DFT results

1. Hf2Ti4In3 (C2/m, no. 12): DFT-PBEsol formation energy per atom -0.16 eV atom⁻¹
2. Mg2Rh (Cmcm, no. 63): vdW-DF3-opt1 (remark: doubtful: it includes the strain energy of another functional's geometry) formation energy per atom -0.39 eV atom⁻¹
3. In4Sn4BiSb3 (P3m1, no. 156): DFT-PBEsol formation energy per atom 0.00 eV atom⁻¹
4. HfWPd2Si2 (Pmn21, no. 31): AM05 (remark: doubtful: it includes the strain energy of another functional's geometry) formation energy per atom -0.68 eV atom⁻¹
5. Zr3GeO8 (P-43m, no. 215): SCAN (remark: doubtful: it includes the strain energy of another functional's geometry) formation energy per atom -3.36 eV atom⁻¹
6. BeZn2Hg2Te5 (P1, no. 1): rSCAN (remark: doubtful: it includes the strain energy of another functional's geometry) formation energy per atom -0.38 eV atom⁻¹
7. Cu4MoWSe8 (I-4m2, no. 119): MACE-MPA-0 (machine-learned potential) (remark: doubtful: it includes the strain energy of another functional's geometry) formation energy per atom -0.32 eV atom⁻¹
8. PdGeBi (C2/m, no. 12): TM (remark: doubtful: it includes the strain energy of another functional's geometry) formation energy per atom -0.20 eV atom⁻¹
9. CaMg3Zn (P21/m, no. 11): hybrid DFT (HSE06) (remark: doubtful: it includes the strain energy of another functional's geometry) formation energy per atom -0.10 eV atom⁻¹
10. Ca2Pb3As3O12Br (P63/m, no. 176): MACE-MPA-0 (machine-learned potential) formation energy per atom -1.87 eV atom⁻¹
11. Ta5Ru7 (P-3m1, no. 164): MS0 (remark: doubtful: it includes the strain energy of another functional's geometry) formation energy per atom -0.14 eV atom⁻¹
12. PtSSe (R-3m), sheet, 1 layer: r2SCAN+rVV10 (remark: doubtful: it includes the strain energy of another functional's geometry) formation energy per atom -0.38 eV atom⁻¹